## ordered Mg0.5Cd0.5S0.5Se0.5 in Cm, monoclinic, (010) surface, 4.2 Å film
r2SCAN+D4 results
electron affinity: 3.35 eV

## CdV2Cl6 in C2/m, monoclinic, ultrathin sheet, 1 layer
HISS results
remark: not the ground state
electron affinity: 2.71 eV

## GaSe, sheet
HSE06 results
electron affinity: 3.47 eV

## Pt3MnO8, ultrathin sheet
HSE06 results
electron affinity: 5.45 eV

## Sr2AlGeAs in P21/m, (100) surface, 14.6 Å film
r2SCAN results
electron affinity: 2.87 eV

## ScAsSe in Pnma, orthorhombic, (001) surface, 18.1 Å film
HISS results
electron affinity: 4.53 eV

## ordered Cd0.8Zn0.2S0.2Te0.8 in R3m, rhombohedral, (11-20) surface, 6.6 Å film
PBEsol results
electron affinity: 3.82 eV

## CsSnS3 in P-1, (110) surface, 14.4 Å film
PBEsol results
electron affinity: 3.44 eV

## Lu2Ge2O7 in C2/m, (110) surface, 16.1 Å film
PBEsol results
electron affinity: 3.39 eV

## ordered Cd0.2Hg0.2Zn0.6Te in R3m, rhombohedral, (11-20) surface, 8.8 Å film
r2SCAN results
electron affinity: 3.71 eV

## ordered Sn0.25Ge0.75 in I-42d, tetragonal, (110) surface, 8.3 Å film, hydrogen-capped
HSE06 results
electron affinity: 3.31 eV

## Ba2TiS3Se in Immm, (010) surface, 4.9 Å film
PBEsol results
electron affinity: 3.40 eV

## ordered MoS0.5SeTe0.5 in Cm, monoclinic, ultrathin sheet, 2 layers
r2SCAN+D3(BJ) results
remark: doubtful
electron affinity: 4.16 eV

## ScNaK2F6, film, in (100) orientation,, about 12 Å thick, with Cl for the outermost F
r2SCAN results
electron affinity: 2.98 eV

## ordered SnS0.5Se1.5 in Pmn21, orthorhombic, ultrathin sheet, 1 layer
r2SCAN+rVV10 results
remark: doubtful
electron affinity: 5.19 eV

## anti-K2NiF4-type K4OBr2, (100) surface, 5.1 Å film
HSE06 results
electron affinity: 1.24 eV

## alpha-cristobalite SiO2 in P41212, tetragonal, (001) surface, 10.6 Å film
SCAN results
electron affinity: 4.09 eV
measured: SiO2 (phase not stated): electron affinity = 0.9 eV

## Fr2ThI6 in P-3m1, (10-10) surface, 21.8 Å film
MS2 results
electron affinity: 2.37 eV

## Na3Fr2Br5 in C2/m, monoclinic, (010) surface, 9.3 Å film
HSE06 results
electron affinity: 1.86 eV

## ordered CdS0.75Se0.25 in Pmn21, orthorhombic, (110) surface, 10.9 Å film
PBEsol results
electron affinity: 4.40 eV

## LuFrS2 in R-3m, rhombohedral, (11-20) surface, 9.9 Å film
LDA results
electron affinity: 2.31 eV

## ordered In0.5Al0.5Se in C2/c, monoclinic, (001) surface, 9.8 Å film
HSE06 results
electron affinity: 3.43 eV

## ordered Cd0.75Zn0.25S0.5Te0.5 in P3m1, trigonal, (11-20) surface, 10.7 Å film
r2SCAN results
electron affinity: 3.92 eV

## ordered GaTe0.25Se0.25S0.5, ultrathin sheet
r2SCAN results
remark: doubtful
electron affinity: 3.65 eV